Computed values

Within HSE06-D3//r2SCAN+rVV10, CoCp(CO)2 adsorbed on α-cristobalite SiO2(101) with 4.9 Si-CH3 per nm² (coverage 0.61 per nm², intact) (remark: not checked against measurements) is found to have an adsorption energy (negative if bound) of -0.50 eV.
AlH(CH$_{3}$)$_{2}$ on the Al-terminated (110) surface of Al$_{3}$Ti precovered with 10.0 Cl/nm² (1.4 nm² cell) was studied in optB88-vdW//rev-vdW-DF2 (remark: the same calculation in rev-vdW-DF2 missed its lab check on clean surfaces; the surface itself rearranges; an adsorbed state may be short-lived; the layer has a lower arrangement that the search missed; may include a further rebuilding of the surface), where its adsorption energy (negative if bound) equals -1.61 eV.